According to hybrid DFT (HSE06), Al on a lattice site next to a H interstitial in diamond cubic Si (Fd$\bar{3}$m, #227) has a binding energy (positive if they attract) (Fermi level at the valence band's top) of 1.04 eV, a binding energy (positive if they attract) (Fermi level at mid-gap) of 1.04 eV, a binding energy (positive if they attract) (Fermi level at the conduction band's bottom) of 0.34 eV and a binding energy (positive if they attract) (between neutral defects) of 1.98 eV.